DFT results

r2SCAN+rVV10 predicts that Hf2Zr3N4 in P-3m1 has a volume of 13.2 Å³/atom.
r2SCAN predicts that L12 CoPd3 has a volume of 14.3 Å³/atom.
r2SCAN predicts that a CeTmRu(111) slab in Pnma has a surface energy of 1.30 J/m2.
r2SCAN+U+rVV10 predicts that ZnMnGeO4 in Pnma has a largest atomic moment of 4.22 μB, a magnetisation of 0.00 T and a lead of parallel spins over the best other order of -16 meV per magnetic atom.